First-principles data

At the rev-vdW-DF2 level, the reaction cyclo[CCCHCHCH]* → CCHCHCHC* on Mo(110) precovered with 10.7 O per nm² (slab area 1.12 × 10⁻¹⁴ cm² per cell) (remark: the layer has a lower arrangement that the search missed) shows an absolute value of the transition-state imaginary frequency, frozen slab of 311 cm-1 and a Bader charge on the adsorbate in the transition state (net) of -1.04 e.